Calculated properties

PBEsol gives a neutral gold-on-calcium antisite (AuCa) in tetragonal CaMg2Au2 [P4/mmm] (pure-element reservoirs, 30-atom supercell) (remark: doubtful: the cell's symmetry or starting geometry may have kept it from a lower structure) an energy of formation of 2.55 eV.
PBEsol gives the neutral iron vacancy (VFe) (next to 6 Fe, 3 Nb and 3 Y) in trigonal YNb3Fe8 [P3m1] (pure-element reservoirs, 36-atom supercell) an energy of formation of 1.25 eV.
HSE06 gives a neutral native palladium interstitial (Pd_i) in monoclinic Ba6PdAg5 [C2/m] (pure-element reservoirs, 36-atom supercell) (remark: doubtful: it includes the strain energy of another functional's geometry) an energy of formation of -0.37 eV.
r²SCAN gives a neutral iron-on-tantalum antisite (FeTa) in cubic TaMoFe4 [F-43m] (pure-element reservoirs, 24-atom supercell) (remark: doubtful) an energy of formation of 1.17 eV.
r²SCAN gives a neutral tin-on-tellurium antisite (SnTe) (next to 2 Hg, 1 Pb and 3 Sn) in triclinic Pb2Sn3HgTe6 [P-1] (pure-element reservoirs, 36-atom supercell) an energy of formation of 0.84 eV.
LDA predicts that a neutral hydrogen interstitial (H_i) in monoclinic YNi4Cu8 [C2/m] (pure-element reservoirs, 26-atom supercell) (remark: doubtful: it includes the strain energy of another functional's geometry) has an energy of formation of -0.34 eV.
HSE06 predicts that the neutral tantalum vacancy (VTa) in tetragonal TaAu5 [P4/mmm] (24-atom cell, Au-rich growth conditions) (remark: doubtful: it includes the strain energy of another functional's geometry) has an energy of formation of 1.44 eV.
OFR2 gives the neutral cobalt vacancy (VCo) (site 2 of 3) in rhombohedral RuCo7Si8 [R3] (pure-element reservoirs, 32-atom supercell) (remark: doubtful: it includes the strain energy of another functional's geometry) an energy of formation of 1.32 eV.
r²SCAN gives a neutral In-on-Sb antisite (site 1 of 2) in In2PSb [P1] (32-atom cell, from the pure elements) an energy of formation of 1.55 eV.
r²SCAN gives the neutral silver vacancy (VAg) (site 2 of 2) in tetragonal Ag2CuInS4 [I-4] (pure-element reservoirs, 32-atom supercell) an energy of formation of 1.64 eV.
r²SCAN predicts that the neutral niobium vacancy (VNb) in rhombohedral Nb2Co3Cu [R-3m] (pure-element reservoirs, 24-atom supercell) (remark: doubtful: the cells may be in different spin or electronic states, so their differences needn't come from the stated change) has an energy of formation of 0.29 eV.
MACE-MPA-0 (machine-learned potential) gives the neutral rhodium vacancy (VRh) (site 1 of 2) in tetragonal MgWRh6 [P4/mmm] (pure-element reservoirs, 32-atom supercell) an energy of formation of 2.16 eV.